Computed values

Calculations on gaseous NbCl5 in the saturated vapor over solid Nb2Cl10 (crystalline molecular solid, P21/c symmetry, primitive-cell Z = 2) with r2SCAN-D4//rev-vdW-DF2 (remark: the same calculation in rev-vdW-DF2 missed its lab check on differences between like compounds; melting and decomposition are ignored) yield a mole fraction at T(P_vap = 1 Torr) of 1. Calculations on gaseous MoCl4O in the saturated vapor over solid Mo2O2Cl8 (molecular crystal, space group P-1, 1 formula unit per primitive cell) with r2SCAN-D4//rev-vdW-DF2 (remark: the same calculation in rev-vdW-DF2 missed its lab check on differences between like compounds; melting and decomposition are ignored) yield a mole fraction at T(P_vap = 1 Torr) of 1.